First-principles data

Formula, Symmetry, Theory, Remark, Softest optical mode frequency at q = 0 (negative if unstable) [cm-1]
Y3NiGa3Si2, P-62m, PBEsol, -, 119.6
MoAlSb, I4mm, SevenNet-0 (machine-learned potential), -, 41.75
ScSbTe3, Pnma, PET-OMat-S (machine-learned potential), -, 21.00
silver thioarsenate (Ag3AsS4), I-42m, PBEsol, -, 12.46
TiPtPdAu, I-4m2, PBEsol, -, 128.7
MgCo4Sn6, I-42m, SevenNet-l3i5 (machine-learned potential), -, 46.41
MgTi2Mo, P4/mmm, PBEsol, -, 130.2
YScInAl, F-43m, MACE-MPA-0 (machine-learned potential), -, 130.6
Fe2Co4CGe2, I4/mmm, PET-OMat-S (machine-learned potential), -, 71.01
Ag5F3Br2, C2/m, SevenNet-l3i5 (machine-learned potential), doubtful: it relaxed to a cell whose proportions differ from the given one's by over 8%, 15.97
Cr4Fe, C2/m, MACE-MPA-0 (machine-learned potential), -, 155.7
PtNi2Si4, R-3m, PET-OMat-S (machine-learned potential), -, 69.19
Ag3Cu, R-3m, MACE-MPA-0 (machine-learned potential), -, 26.78
ZrSnS2Se2, C2/m, rVV10, -, 14.65
Mg2Ni3As, P63/mmc, PBEsol, -, 113.2
K2NaCrH6, Fm-3m, MACE-MPA-0+D3(BJ) (machine-learned potential), -, 131.6
Au8Ge, I4/mmm, PBEsol, -, 46.94
BaCuGa3, I4mm, PBEsol, -, 81.59
YRu2GeSi, I4mm, PET-OMat-S (machine-learned potential), -, 121.5
ordered SnS1.2Se0.8, C2/m, rVV10, -, 34.37
CaBiS2Cl, C2/m, PBEsol, -, 35.39
Ti4CSb2, I4/mmm, PET-OMAD-S (machine-learned potential), -, 71.37
Sr5Au4Ge, P4/mmm, PBEsol, -, 29.03
NiAu4Sn10, R-3m, PBEsol, -, 17.62